HfZrO4 (hafnium zirconate) (Pc), fluorine atom occupying an oxygen lattice site next to a tungsten atom occupying a hafnium lattice site, polar orthorhombic phase, Hf and Zr in alternate (001) planes, charge +1, spin 1, on the O site with 2 Hf and 1 Zr at a mean 2.11 Å, about C1 symmetry, nucleus: W with 6 O at 2.02 to 2.22 Å and 1 F at 2.14 Å, part of the defect and with the most spin by DFT-HSE06 (remark: transition-metal guests' couplings missed their lab check; much of the isotropic part may be the PAW potential's error; the PAW potential made test molecules' isotropic parts too large; the orbital term is left out, and may be large; the isotropic part lacks core polarization; in a test radical the isotropic part was over 25% off the all-electron value) → ¹⁸³W isotropic hyperfine coupling constant -190 MHz